DFT results

formula, system, functional, remark, "EB(Br 3d5/2) − EB(Br 3d5/2, Br bonded to H in HBr gas) [eV]"
"bare, unpassivated (-111) surface of the monoclinic polymorph of ZrO2", "Br atom (bonded to H, and to Zr of the surface) of intact adsorbed HBr, coverage 0.75 per nm²", PBEsol ΔSCF on r2SCAN+rVV10 geometries, "not checked against measurements; at best metastable, as a reacted form is lower", -0.69
wurtzite (B4) ZnO with a bare (10-10) surface, "Br atom (bonded to 2 Zn of the surface) of reacted HBr (split into Br (on Zn) and H (on O)), coverage 0.75 per nm²", PBEsol ΔSCF on r2SCAN+rVV10 geometries, not checked against measurements; other products may be lower, -3.17